Calculated properties

HSE06 ΔSCF on r2SCAN+rVV10 geometries gives a surface Zr atom (bonded to 6 O, and to N of the adsorbate; 1.5 Å below the adsorbate-free surface's top heavy atom) beside the adsorbed product of the step O-Hf(NEtMe)3* + H2O → O-Hf(NEtMe)2(OH)* + HNEtMe (earlier: Hf(NEtMe)4 binds at O-H and loses NEtMe as HNEtMe) on hydroxylated monoclinic ZrO2(-111), with 4.5 bridging OH per nm² (coverage 0.75 per nm²) (remark: its lab check passed, but had no case like this; the product may have lower forms; less sure for a transition metal in a compound) a core-level Zr 3d5/2 binding-energy shift (relative to the substrate's own line) of -0.03 eV.
PBEsol on rescaled r2SCAN geometries gives a free-standing (010) slab, 1.16 nm thick, of Cu3Al (Pmmn) (9 atomic planes, both surfaces terminated by mixed Al-Cu layers, setting with b longer than a) a density of states at the Fermi level of 0.272 states/(eV atom).
DFT-LDA predicts that Sc/Cl co-substituted polar orthorhombic Hf0.5Zr0.5O2, Sc at 6.25% of the cation sublattice and Cl at 3.12% of the anion sublattice (zero external stress, random alloy modelled by one Hf15Zr15Sc2O62Cl2 SQS) (remark: not checked against measurements) has a Hill bulk modulus of 216 GPa and a Hill shear modulus of 108 GPa.
r2SCAN-D4/SMD//B3LYP-D4 predicts that the aqueous Si(OSiH3)F2-OSiH3 + HF reaction (Si–O cleavage, SiO2 cluster model) (explicit solvation by 2 further H2O, 1 mol dm⁻³ etchant, by an associative mechanism) (remark: this method missed its lab check) has a Gibbs energy of the third transition state relative to the separated reactants (Si-O breaks, 25 °C) of 36.5 kJ/mol and a Gibbs energy of the product complex relative to the separated reactants (25 °C) of 25.6 kJ/mol.
ωB97X-D3(BJ) gives the reactant adduct of the vapor-phase abstraction step Ta(CH3)3Cl2 + NH2 → Ta(CH2)(CH3)2Cl2 + NH3 (doublet state) a C-H distance (bond that the reaction breaks) of 1.10 Å, a C-H Mayer bond order (bond that the reaction breaks) of 0.95, a N-H distance (bond that the reaction forms) of 2.68 Å and a N-H Mayer bond order (bond that the reaction forms) of 0.00.
PBEsol on rescaled r2SCAN geometries predicts that a freestanding nanowire (growth direction [111], diameter 0.43 nm) of TaC (Fm-3m) (10 atoms/cell, cell formula Ta5C5) (remark: this method missed its lab check on elements' work functions; partly reconstructed from the ideal cut; run without spin, though it may be magnetic) has a work function of 4.20 eV.
HSE06 on r2SCAN geometries predicts that Se-site N at the 30° Zn-core Shockley partial in ZnSe (F-43m) (Burgers vector 1/6⟨112⟩, line along ⟨110⟩, glide plane (111), core structure: glide set, unreconstructed, one defect per 16.0 Å of line) (remark: the same calculation in r2SCAN missed its lab check in Si; includes the potential of a charged line, which depends on the cell) has a binding energy to the dislocation (positive if they attract, charge -1) of 0.85 eV.
r2SCAN+rVV10 gives Hf0.5Zr0.5O2 (polar orthorhombic, No. 29) doped with Ba and W on 3.12% and 3.12% of the cation sites respectively (zero stress, single Hf15Zr15BaWO64 SQS cell, homogeneous polarization switching with polar and spacer layers interchanged) (remark: not checked against measurements) a switching barrier of 47.9 meV per formula unit, an energy of the reversed state relative to the start, with the dopants left in place of 0.3 meV per formula unit and a spontaneous polarization (half the charge switched along c) of 52.4 μC/cm².